Computed values

Within SCAN, trigonal Al₅InP₂As₄ (P3m1) (uniaxially strained by +2% along [11̄00]) is found to have a cell volume per atom of 23.0 Å^3/atom. Within DFT-HSE06, monoclinic Ba₂Ge₂AsP₃ (C2) is found to have a cell volume per atom of 26.5 Å^3/atom. Within DFT-r2SCAN, LiVC2O6 (R-3) is found to have a cell volume per atom of 9.2 Å^3/atom. Within DFT-r2SCAN, orthorhombic Y₂TaNbO₈ (Pnc2) (at 12 gigapascals) is found to have a cell volume per atom of 12.1 Å^3/atom. Within DFT-r2SCAN, Ta2WCo5 (Pmmm) (at 8 GPa) is found to have a cell volume per atom of 12.2 Å^3/atom. orthorhombic CaCu₂O₃ (Pmmn) (uniaxially strained by -1.5% along [100]) was studied in optB88-vdW, where its cell volume per atom equals 12.6 Å^3/atom. Within PBEsol+U, LaNiO2 (P4/mmm) is found to have a cell volume per atom of 12.7 Å^3/atom. Within DFT-HSE06, orthorhombic Cs₃NaS₄ (Immm) is found to have a cell volume per atom of 35.3 Å^3/atom. Within MS0, ScNi2Zn (P4/mmm) is found to have a cell volume per atom of 13.5 Å^3/atom. monoclinic Na₆Si₂O₇ (C2/m) was studied in MACE-MPA-0 (machine-learned potential), where its cell volume per atom equals 14.8 Å^3/atom. tetragonal Fe₂PdNi₉ (P4/mmm) was studied in MACE-MPA-0 (machine-learned potential), where its cell volume per atom equals 11.5 Å^3/atom. Within MACE-MPA-0 (machine-learned potential), rhombohedral BiNi₂GaO₆ (R3) is found to have a cell volume per atom of 11.2 Å^3/atom. monoclinic C₄H₇BrINTe₂ (Cc) (at 6 gigapascals) was studied in PET-OMat-S (machine-learned potential), where its cell volume per atom equals 13.0 Å^3/atom. Within PET-MAD-S 1.6 (machine-learned potential), monoclinic TaAsP (P2/c) (uniaxially strained by +1.6% along [010]) is found to have a cell volume per atom of 17.2 Å^3/atom. orthorhombic RbCN (Pmmn) was studied in DFT (LDA), where its cell volume per atom equals 23.6 Å^3/atom. Within DFT-PBEsol, monoclinic In₄Al₂NSb₅ (Pm) is found to have a cell volume per atom of 28.9 Å^3/atom.